## BiCuO2 (C2/m, monoclinic), (010) surface plane, outermost layer BiCuO2, subsurface BiCuO2, from the bulk band edges
r2SCAN results
ionization potential: 4.72 eV

## ordered CdTe0.5Se0.5 (P3m1, trigonal), (10-10) surface plane, outermost layer CdTe, subsurface CdSe, from the bulk band edges
r2SCAN+rVV10 results
ionization potential: 5.57 eV

## PtP2O6F2 (P-3, trigonal), (0001) surface plane, outermost layer F, subsurface P, from the bulk band edges
r2SCAN+rVV10 results
ionization potential: 7.98 eV

## Ba2SnS4 (P21/c), (010) surface, ending in S over S, from the bulk band edges
r2SCAN+rVV10 results
ionization potential: 5.97 eV